Compound & Case & Functional & Remark & Result \\
\hline
amorphous InGaZnO4 of low density (5.53 g/cm³) & O atom (bonded to 1 In and 2 Ga at 1.84 to 2.18 Å), defect-free, quenched sample 3 & HSE06 on r²SCAN geometries & such values missed their lab check; a learned potential made the glass & quadrupole coupling C_Q of ¹⁷O 5.88 MHz \\
amorphous In-Ga-Zn oxide (In:Ga:Zn = 1:3:2) & O atom (bonded to 1 Ga and 3 Zn at 1.84 to 2.10 Å), defect-free, quenched sample 4 & r2SCAN & such values missed their lab check; a learned potential made the glass & quadrupole coupling C_Q of ¹⁷O -1.72 MHz; field-gradient asymmetry η 0.64 \\
amorphous multicomponent oxide with In, Ga and Zn cations in a mole ratio of 1:2:1 & O atom (bonded to 1 In, 2 Ga and 1 Zn; 2.83 Å from the defect) at an O vacancy holding two H (charge +2; as one H on metal and a hydroxyl; the missing O was bonded to 1 In, 2 Ga and 1 Zn; nearest metals Ga at 1.7 Å, Ga at 2.2 Å, In at 2.4 Å, Zn at 2.5 Å and Zn at 3.6 Å) & LAK on r²SCAN geometries & such values missed their lab check; a learned potential made the glass & quadrupole coupling C_Q of ¹⁷O 1.77 MHz \\
amorphous oxide of In and Zn in the atomic ratio 2:1 & O atom (bonded to 2 In and 1 Zn at 1.99 to 2.11 Å), defect-free, melt-quenched sample 2 & HSE06 on r²SCAN geometries & such values missed their lab check; a learned potential made the glass & quadrupole coupling C_Q of ¹⁷O 5.60 MHz \\
amorphous multicomponent oxide with In, Ga and Zn cations in a mole ratio of 5:1:6 & O atom (bonded to 2 In and 2 Zn; 3.29 Å from the defect) at interstitial H (charge -1; as a hydroxyl; nearest metals Zn at 2.4 Å, Zn at 2.5 Å, In at 2.7 Å, Zn at 2.9 Å and Zn at 3.3 Å) & r2SCAN & such values missed their lab check; a learned potential made the glass; it may ionize in a larger cell; metals trap two of the electrons, and in HSE06 such forms are almost never as stable as charge +1 & quadrupole coupling C_Q of ¹⁷O 1.97 MHz; field-gradient asymmetry η 0.56 \\
amorphous Ga-Zn oxide (Ga:Zn = 1:2) & O atom (bonded to 1 Ga and 2 Zn; 3.54 Å from the defect) at interstitial H (charge -1; as a hydroxyl; nearest metals Zn at 2.5 Å, Zn at 2.7 Å, Zn at 2.8 Å, Ga at 2.9 Å and Ga at 3.0 Å) & LAK on r²SCAN geometries & such values missed their lab check; a learned potential made the glass; it may ionize in a larger cell; metals trap two of the electrons, and in HSE06 such forms are almost never as stable as charge +1 & quadrupole coupling C_Q of ¹⁷O 2.43 MHz \\
amorphous In-Ga oxide (In:Ga = 1:1) & O atom (bonded to 3 Ga; 3.22 Å from the defect) at an O vacancy (charge +2; the missing O was bonded to 2 In and 1 Ga; nearest metals In at 2.1 Å, In at 2.7 Å, Ga at 3.0 Å, Ga at 3.1 Å and Ga at 3.2 Å) & r2SCAN & such values missed their lab check; a learned potential made the glass; includes a lasting rearrangement of the glass & quadrupole coupling C_Q of ¹⁷O 6.27 MHz; field-gradient asymmetry η 0.39 \\
amorphous multicomponent oxide with In, Ga and Zn cations in a mole ratio of 5:1:3 & O atom (bonded to 3 In; 3.94 Å from the defect) at an O vacancy holding two H (charge 0; as two H on metals; the missing O was bonded to 2 In and 1 Zn; nearest metals In at 2.1 Å, In at 2.1 Å, Zn at 2.2 Å, In at 3.2 Å and Zn at 3.2 Å) & HSE06 on r²SCAN geometries & such values missed their lab check; a learned potential made the glass & quadrupole coupling C_Q of ¹⁷O 2.53 MHz \\
amorphous In-Ga-Zn oxide (In:Ga:Zn = 2:3:1) & O atom (bonded to 2 In and 1 Ga; 3.10 Å from the defect) at interstitial H (charge -1; as a hydroxyl; nearest metals Ga at 2.5 Å, Ga at 2.7 Å, In at 2.8 Å, In at 3.0 Å and Ga at 3.2 Å) & r2SCAN & such values missed their lab check; a learned potential made the glass; it may ionize in a larger cell; metals trap two of the electrons, and in HSE06 such forms are almost never as stable as charge +1 & quadrupole coupling C_Q of ¹⁷O 4.43 MHz; field-gradient asymmetry η 0.85 \\
amorphous In-Ga-Zn oxide (In:Ga:Zn = 4:2:3) & O atom (bonded to 1 In, 1 Ga and 2 Zn at 1.88 to 2.18 Å), defect-free, quenched sample 5 & LAK on r²SCAN geometries & such values missed their lab check; a learned potential made the glass & quadrupole coupling C_Q of ¹⁷O -2.74 MHz \\
amorphous In-Ga-Zn oxide (In:Ga:Zn = 2:1:1) & O atom (bonded to 3 In and 1 Zn; 3.84 Å from the defect) at interstitial H (charge -1; as a hydroxyl; nearest metals Zn at 2.5 Å, Zn at 2.6 Å, In at 2.6 Å, In at 2.8 Å and Ga at 2.8 Å) & r2SCAN & such values missed their lab check; a learned potential made the glass; metals trap two of the electrons, and in HSE06 such forms are almost never as stable as charge +1; includes a lasting rearrangement of the glass & quadrupole coupling C_Q of ¹⁷O -1.39 MHz; field-gradient asymmetry η 0.31 \\
In2O3 with an amorphous structure & O atom (bonded to 3 In; 3.49 Å from the defect) at an O vacancy (charge 0; the missing O was bonded to 4 In; nearest metals In at 1.8 Å, In at 2.2 Å, In at 2.9 Å, In at 3.0 Å and In at 3.1 Å) & r2SCAN & such values missed their lab check; a learned potential made the glass; it may ionize in a larger cell; includes a lasting rearrangement of the glass & quadrupole coupling C_Q of ¹⁷O 5.25 MHz; field-gradient asymmetry η 0.26 \\